First-principles data

HSE06 hybrid DFT run on Sc-doped polar orthorhombic HfO₂ (Pca2₁) with Sc on 18.8% of cation sites and charge-compensating vacancies on 4.69% of O sites, stress-free, one quasi-random Hf26Sc6O61 cell (remark: not checked against measurements; the polar phase is strongly distorted; a more distorted form of the stress-free polar phase is lower) finished: a = 5.183 Å, lattice parameter b = 5.052 Å, cell length c = 5.075 Å
DFT-LDA run on polar orthorhombic (Pca21) Hf0.5Zr0.5O2 with Ga on 6.25% of the cation sites and compensating vacancies on 1.56% of the O sites, (001) film at 0% biaxial strain, one quasi-random Hf15Zr15Ga2O63 cell (remark: not checked against measurements) finished: a = 5.185 Å, lattice parameter b = 4.986 Å, cell length c = 5.012 Å
DFT (PBEsol) run on layered hexagonal GaN alloyed with Nd (16.7% of the cation sublattice), flat layers imposed, stress-free, one quasi-random Ga40Nd8N48 cell (remark: not checked against measurements) finished: a = 3.440 Å, cell length c = 4.883 Å
r2SCAN+rVV10 run on 180° domain wall parallel to (101̄0) in Al₀.₈₃₃Ca₀.₀₈₃Si₀.₀₈₃N (wurtzite, P6_3mc), the zigzag inversion boundary IDB*, one random arrangement of 216 sites finished: unit-cell parameter a in the single-domain state = 3.140 Å, single-domain lattice constant c = 5.033 Å
r2SCAN+rVV10 run on the 180° domain wall on (10-10) in wurtzite Zn0.833Be0.167O, the zigzag inversion boundary IDB*, one random arrangement of 216 sites finished: unit-cell parameter a in the single-domain state = 3.129 Å, single-domain lattice constant c = 5.063 Å
DFT-LDA run on wurtzite AlN doped with 33.3% Gd on the cation sites, (0001) film at +1% biaxial strain, one quasi-random Al32Gd16N48 cell (remark: not checked against measurements) finished: a = 3.360 Å, cell length c = 5.121 Å
r2SCAN+rVV10 run on Y-doped polar orthorhombic Hf₀.₅Zr₀.₅O₂ (Pca2₁) with Y on 6.25% of cation sites and charge-compensating vacancies on 1.56% of O sites, (001) film at -2% biaxial strain, one quasi-random Hf15Zr15Y2O63 cell (remark: not checked against measurements) finished: a = 5.157 Å, lattice parameter b = 4.954 Å, cell length c = 5.161 Å
r2SCAN+rVV10 run on polar Pca2₁ phase of HfO₂ with 3.12 cat.% Ba and 6.25 cat.% Nb, stress-free, one quasi-random Hf29Nb2BaO64 cell (remark: not checked against measurements) finished: a = 5.250 Å, lattice parameter b = 5.038 Å, cell length c = 5.065 Å
r2SCAN+rVV10 run on O-deficient orthorhombic Pca2_1 ZrO₂ with uncompensated vacancies on 3.12% of the O sites, (001) film at -2% biaxial strain, Zr32O62 cell (remark: not checked against measurements) finished: a = 5.163 Å, lattice parameter b = 4.962 Å, cell length c = 5.135 Å
DFT (PBEsol) run on wurtzite Al0.83Sc0.17N with La on 4.17% of the cation sites, stress-free, one quasi-random Al38Sc8La2N48 cell (remark: not checked against measurements) finished: a = 3.219 Å, cell length c = 5.063 Å
HSE06 hybrid DFT run on Zn-Si co-doped wurtzite Al₀.₆₇Sc₀.₃₃N with 8.33% Zn and 8.33% Si on the cation sites, stress-free, one quasi-random Al24Sc16Si4Zn4N48 cell (remark: not checked against measurements) finished: a = 3.258 Å, cell length c = 5.022 Å
r2SCAN meta-GGA run on Li-Hf co-doped wurtzite GaN with 2.08% Li and 4.17% Hf on the cation sites, stress-free, one quasi-random Ga45Hf2LiN48 cell (remark: not checked against measurements) finished: a = 3.202 Å, cell length c = 5.194 Å
DFT (PBEsol) run on hexagonal wurtzite Al₀.₇₅Sc₀.₂₅N with a cation-site Zn fraction of 2.08% and an anion-site O fraction of 2.08%, stress-free, one quasi-random Al35Sc12ZnN47O cell (remark: not checked against measurements) finished: a = 3.225 Å, cell length c = 5.006 Å
DFT-LDA run on polar orthorhombic ZrO₂ with Ti substituting for 6.25% of the cations, (001) film at +3% biaxial strain, one quasi-random Zr30Ti2O64 cell (remark: not checked against measurements) finished: a = 5.357 Å, lattice parameter b = 5.145 Å, cell length c = 4.932 Å
r2SCAN+rVV10 run on La-doped polar orthorhombic Hf₀.₅Zr₀.₅O₂ (Pca2₁) with La on 6.25% of cation sites and charge-compensating vacancies on 1.56% of O sites, (001) film at +3% biaxial strain, one quasi-random Hf15Zr15La2O63 cell (remark: not checked against measurements) finished: a = 5.440 Å, lattice parameter b = 5.218 Å, cell length c = 5.028 Å
r2SCAN+rVV10 run on Mg-doped polar orthorhombic ZrO₂ (Pca2₁) with Mg on 6.25% of cation sites and charge-compensating vacancies on 3.12% of O sites, (001) film at 0% biaxial strain, one quasi-random Zr30Mg2O62 cell (remark: not checked against measurements; the polar phase is strongly distorted) finished: a = 5.239 Å, lattice parameter b = 5.067 Å, cell length c = 5.093 Å
r2SCAN+rVV10 run on rutile-phase TiO₂ containing 2 Al in place of Ti and 1 vacant O site per 8 formula units, lowest arrangement found, (101) film strained 50% of the way to the lattice of MoO2, space group P1, the ideal rutile cell's axes (remark: not checked against measurements) finished: lattice constant a = 4.563 Å, b = 4.692 Å, unit-cell dimension c = 2.933 Å, formula unit volume Vfu = 31.37 Å^3, maximum angular distortion of the unit cell from 90° = 1.9 degrees
DFT (PBEsol) run on wurtzite GaN with Sc on 33.3% of the cation sites, (0001) film at +1% biaxial strain, one quasi-random Ga32Sc16N48 cell (remark: not checked against measurements) finished: a = 3.332 Å, cell length c = 5.134 Å
r2SCAN meta-GGA run on titanium tin carbide MAX phase finished: lattice constant a = 3.165 Å, cell length c = 13.729 Å [experiment: a = 3.163, c = 13.679 Å (211 MAX phase)]
r2SCAN+rVV10 run on polar orthorhombic (Pca21) Hf0.5Zr0.5O2 with Al on 6.25% of the cation sites and W on 3.12% of the cation sites, stress-free, one quasi-random Zr15Hf14Al2WO64 cell (remark: not checked against measurements) finished: a = 5.258 Å, lattice parameter b = 5.004 Å, cell length c = 5.043 Å
HSE06 hybrid DFT run on polar orthorhombic (Pca2_1) HfO₂, La on 6.25% of cation sites, Al on 6.25% of cation sites, compensating O vacancies on 3.12% of O sites, stress-free, one quasi-random Hf28La2Al2O62 cell (remark: not checked against measurements; the polar phase is strongly distorted) finished: a = 5.271 Å, lattice parameter b = 5.055 Å, cell length c = 5.100 Å
HSE06 hybrid DFT run on wurtzite GaN with Ca on 12.5% of the cation sites and Zr on 12.5% of the cation sites, stress-free, one quasi-random Ga36Ca6Zr6N48 cell (remark: not checked against measurements) finished: a = 3.323 Å, cell length c = 5.257 Å
r2SCAN+rVV10 run on Pca2₁ Hf₀.₅Zr₀.₅O₂ with 6.25% La on cation sites and 3.12% F on anion sites, stress-free, one quasi-random Hf15Zr15La2O62F2 cell (remark: not checked against measurements) finished: a = 5.289 Å, lattice parameter b = 5.084 Å, cell length c = 5.110 Å
DFT-LDA run on zb-AlN:Mg,Mo with Mg on 12.5% and Mo on 4.17% of cation sites, stress-free, one quasi-random Al40Mg6Mo2N48 cell (remark: not checked against measurements) finished: a = 4.399 Å